First-principles data

Experiment gives ZnSnAs2 (I-42d) a band gap of 0.7 eV. Calculations on chalcopyrite ZnSnAs2 in I-42d with HSE06 yield a calculated bandgap energy of 0.7 eV.

With PBEsol, we obtain for the (1 0 0) face of Ti2Se in C2/m, monoclinic (film thickness 20.6 Å) a calculated bandgap energy of 0.0 eV.